a-Hf₀.₅Zr₀.₅O₂-coated a-SiO₂, Zr atom (bonded to 5 O at 1.94 to 2.25 Å and 1 Si at 2.88 Å; 2.0 Å from the defect's centre; 1.2 Å into the amorphous Hf0.5Zr0.5O2 from the interface) at an O vacancy (charge 0; 0.3 Å into the amorphous Hf0.5Zr0.5O2 from the interface) in a stack
functional: HSE06 ΔSCF
remark: atoms' shifts narrowly missed their lab check; one small model of the interface
core-level Zr 3d binding-energy shift (relative to the same atom without the defect): -0.32 eV